Computed values

* Li3CaRu2Ga6 (R3m): PET-OMat-S (machine-learned potential) Voigt–Reuss–Hill shear modulus 38.84 GPa, isotropic Young's modulus in the Voigt–Reuss–Hill (VRH) scheme 99.67 GPa, highest zone-center phonon frequency of the computed cell 386.6 cm⁻¹, E_mix (ref. Ca2RuGa3 and Li2RuGa3, both R-3m) 1.558 meV/atom, Voigt-Reuss-Hill Poisson ratio ν_VRH 0.283, longitudinal wave velocity of the polycrystalline aggregate 4.853 km/s
* SrRhSi3 (I4mm): PET-OMAD-S (machine-learned potential) Voigt–Reuss–Hill shear modulus 42.42 GPa, isotropic Young's modulus in the Voigt–Reuss–Hill (VRH) scheme 111.1 GPa, stiffness matrix element C11 127.8 GPa, stiffness matrix element C12 79.11 GPa, stiffness matrix element C13 74.29 GPa, stiffness matrix element C33 167.1 GPa
* magnesium gallium selenide (MgGa2Se4) (P-42m): GGA-PBEsol Voigt–Reuss–Hill shear modulus 19.61 GPa, isotropic Young's modulus in the Voigt–Reuss–Hill (VRH) scheme 50.66 GPa, stiffness matrix element C11 62.75 GPa, stiffness matrix element C12 45.18 GPa, stiffness matrix element C13 26.82 GPa
* Br1 Cl1 Cs1 Cu1 (Cmcm): GGA-PBEsol Voigt–Reuss–Hill shear modulus 9.45 GPa, isotropic Young's modulus in the Voigt–Reuss–Hill (VRH) scheme 24.88 GPa, Voigt-Reuss-Hill Poisson ratio ν_VRH 0.316, longitudinal wave velocity of the polycrystalline aggregate 2.807 km/s, transverse wave speed cT in a polycrystalline solid 1.456 km/s, ΘD (elastic) 157.9 K